compound, system, method, remark, result
amorphous SiO2 with 4.1 OH per nm², "C atom (in C8H18N2W; bonded to 3 H and C; one of 6 alike) of the adsorbed product of the step O-H* + O-W(NtBu)2(NMe2)* → (O)2W(NtBu)2* + HNMe2 (earlier: W(NtBu)2(NMe2)2 binds at O-H and loses NMe2 as HNMe2), coverage 0.69 per nm²", r²SCAN on r²SCAN+rVV10 geometries, "one small patch, and a learned potential made the glass; the surface is metastable, as it has a lower form; the product may have lower forms", "Bader atomic charge q(C) in the electronic ground state -0.05 e; Bader charge on core-ionised C, counting the hole's positive charge -1.10 e; adsorbate's uptake of Bader electrons in response to core ionisation (overstates the charge transfer) 0.09; range of initial-state C 1s core-level shifts among like atoms (max − min) 0.44 eV"
Si(100)-(2×1) slab with one OH at the same end of every dimer in a row and one H at the opposite end, "C atom (bonded to H, 2 C and Mg; one of 10 alike) of intact adsorbed MgCp2, surface coverage 0.85 nm⁻²", r²SCAN on r²SCAN+rVV10 geometries, -, "Bader atomic charge q(C) in the electronic ground state -0.20 e; Bader charge on core-ionised C, counting the hole's positive charge -1.31 e; adsorbate's uptake of Bader electrons in response to core ionisation (overstates the charge transfer) 0.08; range of initial-state C 1s core-level shifts among like atoms (max − min) 0.50 eV"
adsorbate-free Ru (0001) facet, "C atom (bonded to 2 H and 2 C, and to Ru of the surface) of intact adsorbed 3-hexyne, surface coverage 0.99 nm⁻²", r²SCAN on r²SCAN+rVV10 geometries, -, "Bader atomic charge q(C) in the electronic ground state 0.05 e; Bader charge on core-ionised C, counting the hole's positive charge -1.07 e; adsorbate's uptake of Bader electrons in response to core ionisation (overstates the charge transfer) 0.63"
bare (1̄11) surface of monoclinic HfO₂, "C atom (bonded to 2 H, C and Al; C-C 1.54 Å, C-Al 1.98 Å) of intact adsorbed AlEt3, surface coverage 0.76 nm⁻²", r²SCAN on r²SCAN+rVV10 geometries, -, "Bader atomic charge q(C) in the electronic ground state -0.61 e; Bader charge on core-ionised C, counting the hole's positive charge -1.29 e; adsorbate's uptake of Bader electrons in response to core ionisation (overstates the charge transfer) 0.11"
adsorbate-free Mo (110) facet, "C atom (in C8H10O2Ru; bonded to 2 H, C and Ru; one of 2 alike) of the adsorbed product of the step Ru(dmbd)(CO)3 → Ru(dmbd)(CO)2* + CO* (dmbd = 2,3-dimethylbutadiene), surface coverage 0.89 nm⁻²", r²SCAN on r²SCAN+rVV10 geometries, the product may have lower forms, "Bader atomic charge q(C) in the electronic ground state -0.14 e; Bader charge on core-ionised C, counting the hole's positive charge -1.18 e; adsorbate's uptake of Bader electrons in response to core ionisation (overstates the charge transfer) 0.90; range of initial-state C 1s core-level shifts among like atoms (max − min) 0.10 eV"
clean (100) surface of TiN, "C atom (bonded to H, 2 C and Zr; one of 5 alike) of intact adsorbed ZrCp(NMe2)3, surface coverage 0.86 nm⁻²", r²SCAN on r²SCAN+rVV10 geometries, "the hole is probably overscreened in this small cell; a charge-transfer final state, so the main line may lie higher", "Bader charge on core-ionised C, counting the hole's positive charge -1.29 e; adsorbate's uptake of Bader electrons in response to core ionisation (overstates the charge transfer) 0.90"
clean α-Al₂O₃(0001) slab, "C atom (bonded to 3 H and C; one of 6 alike) of intact adsorbed SiH2(NHtBu)2, surface coverage 0.73 nm⁻²", r²SCAN on r²SCAN+rVV10 geometries, "partly dissociated, with a bond stretched by over 18%; a bond of the surface opens", "Bader atomic charge q(C) in the electronic ground state -0.02 e; Bader charge on core-ionised C, counting the hole's positive charge -1.10 e; adsorbate's uptake of Bader electrons in response to core ionisation (overstates the charge transfer) 0.08; range of initial-state C 1s core-level shifts among like atoms (max − min) 0.41 eV"
4H-SiC, "C-N pair (Cᵢ–Nᵢ), 4H polytype, +1 charge state, Si site with 4 C neighbors at 1.89–1.90 Å and C site with 4 Si neighbors at 1.88–1.90 Å", r²SCAN, -, q_Bader(C) for one atom 0.8 Å from the defect center -0.49 e; q_Bader(C) for one atom 1.1 Å from the defect center -0.80 e; q_Bader(Si) for one atom 1.4 Å from the defect center 2.82 e; q_Bader(Si) for one atom 2.5 Å from the defect center 2.80 e; Si Bader charge averaged over 2 atoms located 2.6 Å from the center of the defect 2.78 e; q_Bader(C) for one atom 2.6 Å from the defect center -1.86 e